Q: What does PBE0-D3(BJ)/SMD//B3LYP-D4 give for the aqueous cleavage of the Si-O bond of SiF-O at a bridgehead of the cage Si(OSiH2O)3SiH (a cluster model of SiO2) by F⁻ (3 further explicit waters, etchant at 1 mol/L, associative path) (remark: this method missed its lab check)?
A: The G$_{rel}$ of the reactant complex (RC) at 25 °C, with the infinitely separated reactants set to zero is 42.2 kJ/mol, the Gibbs free energy of the first transition state (Si-F bond formation) relative to the separated reactants at 25 °C is 49.9 kJ/mol, the free energy ΔG of the reaction intermediate referenced to infinitely separated reactants (adduct, 25 °C) is 16.7 kJ/mol, the G(TS2) − G(separated reactants) for the Si–O bond-breaking step at 25 °C is 58.9 kJ/mol and the Gibbs free energy change from the separated reactants to the product complex at 25 °C is 2.6 kJ/mol.

Q: What does rev-vdW-DF2 give for AlH(CH$_3$)$_2$ adsorbed on Al-terminated RuAl(100) precovered with 3.1 cyclopentadienyl (Cp) per nm² (in-plane cell area 1.61 nm²) (remark: an adsorbed state may be short-lived)?
A: The net adsorbate charge (Bader partitioning of the electron density) is -0.05 e, the work function change upon adsorption, ΔΦ is -0.02 eV and the highest harmonic wavenumber of the adsorbate is 3014 1/cm.

Q: What does HSE06 give for interstitial W in α-Al2O3 [R-3c] (charge +2, spin 1, about S6 symmetry, nucleus: Al with 6 O at 1.82 to 2.00 Å, 3.71 Å from the atom with the most spin, mean of 6 alike)?
A: The aluminum-27 nuclear quadrupole coupling eQV_zz/h is -3.14 MHz, the η$_Q$ is 0.72, the site spin magnetisation (Voronoi-cell integration) is 0.003 electrons, the PAW-sphere s spin population of the atom is 0.001 electrons and the spin-up minus spin-down p occupation in the atom's PAW sphere is 0.001 electrons.

Q: What does r2SCAN+rVV10 give for the band of the Si-O stretch of OH bonded to Mg and Si (3 modes per cell) at the reacting site after the step Mg-O-H* + HfCl4 → Mg-O-HfCl3* + HCl (earlier: MgCp2 binds at O-H and loses Cp as CpH, then H2O replaces the grafted group's Cp with OH, releasing CpH) on Q³ α-cristobalite SiO$_2$(101) surface (4.9 SiOH nm⁻²) (in-plane cell area of 1.6 nm²) (remark: the product may have lower forms)?
A: The ⟨d⟩ of the stretching bonds is 1.648 Å, the Cartesian interatomic force constant along the bond is 23.4 eV/Å² and the contribution of the assigned motion to the band is 47 %.

Task: estimate the RPBE ΔSCF on r2SCAN+rVV10 geometries result for a surface Cu atom (bonded to 9 Cu, and to Cl of the adsorbate; level with the adsorbate-free surface's top heavy atom; one of 9 alike) beside reacted BiCl3 (split into Bi (on Cu) and 3 × Cl (on Cu)) on clean Cu(111) (coverage = 1.14/nm2) (remark: its lab check passed, but had no case like this; other products may be lower).
Answer: E$_B$(Cu 2p3/2) (E$_F$ = 0, calibrated to one experimental line) 932.64 eV and Cu 2p3/2 binding energy shift relative to the substrate peak -0.17 eV

Q: What does PBE0-D3(BJ)//ωB97X-D3(BJ) give for the gas-phase dissociative electron attachment e⁻ + ScCl2(OSiMe3) → ScCl(OSiMe3)⁻ + Cl (remark: not checked against measurements)?
A: The thermodynamic threshold (T = 0 K) is 4.22 eV.

Task: estimate the RPBE on r2SCAN geometries result for Rh$_\text{N}$ in Ta$_4$N$_3$ [I4/mmm, #139] (vacancy-ordered rock-salt structure, lowest-energy inequivalent site) (remark: not checked against measurements).
Answer: Rh impurity formation energy, referenced to bulk Rh and N$_2$ 5.84 eV

Task: estimate the transition-state theory on r2SCAN+rVV10 result for the reaction Na-O + H2 → Na-H + H-O of one molecule with one Na-O bond in amorphous Na2Si2O5 (at one 2.24 Å bond picked as typical, with the attacked Na bonded to 5 O, and the leaving O to 1 Si and 3 Na at angles of 86°, 116° and 120° to the bond) (remark: not checked against measurements; a learned potential made the glass; other bonds change too; rough, as the saddle's unstable mode wasn't resolved; the attacked bond doesn't fully break; no tunnelling or back reaction).
Answer: log10(A/s⁻¹) at 25 °C (ZPE term included in A) 12.2, log10(A/s⁻¹) at 400 °C (ZPE term included in A) 11.6 and log10(A/s⁻¹) at 900 °C (ZPE term included in A) 11.4

Q: What does r2SCAN on HSE06 geometries give for In$_\text{P}$ in InP (charge +2, spin 1, about C3v symmetry, nucleus: In with 3 P at 2.52 to 2.55 Å and 1 In at 2.85 Å, 2.85 Å from the atom with the most spin, mean of 3 alike) (remark: the ground state is unsure; the isotropic part lacks core polarization; in a test radical the isotropic part was over 25% off the all-electron value)?
A: The ¹¹⁵In isotropic hyperfine constant is 55.4 MHz and the ¹¹⁵In dipolar hyperfine coupling T (A∥ = A$_{iso}$ + 2T) is 44.3 MHz.

Task: estimate the rev-vdW-DF2 result for the band of the O-H stretch of weakly hydrogen-bonded OH bonded to two Hf (one mode per cell) at the reacting site before the step O-H* + O-MoO2Cl* → (O)2MoO2* + HCl (earlier: MoO2Cl2 binds at O-H and loses Cl as HCl) on hydroxylated m-HfO$_2$(001) (7.6 μ-OH per nm²) (in-plane cell area of 1.1 nm²) (remark: such values missed their lab check in r2SCAN+rVV10).
Answer: harmonic vibrational frequency 3602 1/cm

Task: estimate the r2SCAN result for antipolar orthorhombic (Pbca) Hf0.5Zr0.5O2 with Sn on 6.25% of the cation sites (clamped to the polar phase's (001) plane at -2% biaxial strain, in its own lowest orientation, one quasi-random Hf15Zr15Sn2O64 cell) (remark: not checked against measurements).
Answer: shortest lattice parameter of the pseudocubic cell 4.946 Å, intermediate-length cell edge in the pseudocubic setting 5.170 Å and longest pseudocubic lattice parameter 5.249 Å

Q: What does r2SCAN ΔSCF give for a Ga atom (neighbours O at 1.85, 1.85, 1.85 and 1.87 Å; nearest metal Zn at 3.10 Å; 3.13 Å from the defect) at interstitial H (charge +1; as a hydroxyl; nearest metals Ga at 2.4 Å, Zn at 2.6 Å, In at 3.0 Å, Ga at 3.1 Å and Zn at 3.3 Å) in amorphous 1:3:2 indium-gallium-zinc oxide (remark: not checked against measurements; a learned potential made the glass; without the cell's charged background, about 0.2 eV higher per unit of positive charge)?
A: The gallium 2p core-level binding energy minus its mean value in the film without defects is 0.37 eV.